Computed values

| Formula | Symmetry | Theory | Remark | Energy of formation [eV/atom] |
|---|---|---|---|---|
| La2InGa | P4/mmm | HSE06 | - | -0.63 |
| Zn2Cd3S3Se2 | R3m, no. 160 | PBEsol | - | -0.64 |
| AlSiP | P3m1, no. 156 | PBEsol | - | -0.33 |
| ZnCu2Ni | P4/mmm, no. 123 | TM | doubtful: it includes the strain energy of another functional's geometry | -0.14 |
| AgPtCd2 | Pmmm, no. 47 | r2SCAN | - | -0.23 |
| ordered In0.25Ga0.5Al0.25 | R-3m, no. 166 | HSE06 | - | 0.09 |
| Pb2AcLiSe4 | I4/mmm, no. 139 | PBEsol | - | -1.11 |
| FrNiH | Cmcm | BEEF-vdW | - | 0.12 |
| Sn2Ag2CaBa | Imm2, no. 44 | r2SCAN | - | -0.56 |
| Al2In2PAs3 | Cm, no. 8 | vdW-DF-cx | - | -0.31 |
| VCsSe2 | C2/c, no. 15 | r2SCAN | - | -1.20 |
| Zr4Pt3HfN2 | Fmmm, no. 69 | MACE-MPA-0 (machine-learned potential) | doubtful: it relaxed to a cell whose proportions differ from the given one's by over 8% | -0.52 |
| In2Cu4TiSc | P4/mmm, no. 123 | PET-OMat-S (machine-learned potential) | - | -0.22 |
| Ag2SiSe3 | Imm2, no. 44 | LDA | - | -0.13 |
| Cs2RbKI4 | Cmmm | PBEsol | - | -1.66 |
| ZnNiLu2 | Fm-3m, no. 225 | optB88-vdW | - | -0.41 |
| Ni2PtCo | P4/mmm, no. 123 | LDA | - | -0.04 |
| Bi2CuNi | P-3m1, no. 164 | PET-OMat-S (machine-learned potential) | - | 0.04 |
| Al4HgSb4S | R3m, no. 160 | PBEsol | - | -0.18 |
| SnW2S5Te | Cm, no. 8 | rVV10 | - | -0.46 |
| Rb3CsH4Po4 | Imm2, no. 44 | r2SCAN | - | -0.60 |
| Pb5ZnSe6 | C2/m, no. 12 | AM05 | doubtful: it includes the strain energy of another functional's geometry | -0.48 |
| Al5Ge | Cmmm, no. 65 | MACE-MPA-0 (machine-learned potential) | - | 0.06 |
| TiAg2MgSe4 | I-4, no. 82 | SOGGA | - | -0.60 |